First-principles data

crystal	symmetry	case	functional	remark	result
Al8 Pt7 Ru1	Pm-3m	-	DFT (r2SCAN)	doubtful	reflectance at 589 nm 48.87 %; refractive index at 589 nm 1.800; imaginary refractive index (589 nm) 2.498
C1 Hf1 W1	P31m	Nb-for-W substitution, dopant: Nb, 16.7%	DFT-PBEsol	-	DOS within ~0.4 eV of EF 0.515 states/eV per atom
Al1 Pd2 Pt1	C2/m	-	DFT-PBEsol	-	volume 14 Å^3/atom
Ag3 Au4 Pd1	-	(100)-cut slab, approximately 10 Å in thickness, {110}-oriented in the parent tetragonal frame, lithium in place of the outermost silver	optPBE-vdW	-	work function Φ 4.5 eV
Ca2 Ir1 Sn8	P4/mmm	neutral Sn vacancy (site 2 of 3), 33-atom supercell	DFT-PBEsol	-	DOS within ~0.4 eV of EF 0.443 states/eV per atom
YbCd2	P63/mmc	-	DFT (r2SCAN)	doubtful	formation energy from the elements -0.4 eV/atom
GST-124 (GeSb₂Te₄)	R3m	Mn-for-Sb substitution (site 2 of 2), 1 of 8 replaced	hybrid DFT (HSE06)	doubtful: the moment doesn't fit the electron count, so bands are partly filled on this k-mesh	calculated width of the largest electronic gap close to EF 0.452 eV; calculated E_LUMO − E_HOMO 0.000 eV; M_tot per cell 4.5 μ_B; max. atomic spin moment ms 4.453 μ_B
D023 MgAg₃ (100)	-	d_slab = 8.1 Å	DFT (r2SCAN)	-	work function Φ 3.9 eV
Al1 Cu1 Ni1 Ti1	-	(110)-cut slab, around 8 angstroms thick, outermost aluminum swapped out for platinum	hybrid DFT (HSE06)	-	calculated bandgap 0.0 eV
Zr3Au2Al	Fd-3m	-	DFT (LDA)	-	calculated E_LUMO − E_HOMO 0.000 eV
InNbO4	P2/c	Pb substituting for Nb, 1 in 4	DFT (r2SCAN)	-	length of lattice vector a 4.886 Å; length of lattice vector b 5.850 Å; unit cell dimension c 5.228 Å; mean distance between the dopant and its 6 nearest neighbours 2.165 Å; per-atom volume change ΔV/V0 2.947 %
Ag10 In3 Sb2 Sn1	Pm	neutral In on the Ag site (site 3 of 10), 32-atom supercell	DFT (r2SCAN)	-	average outward breathing displacement of the defect's nearest neighbours 0.049 Å; largest host-atom relaxation distance 0.142 Å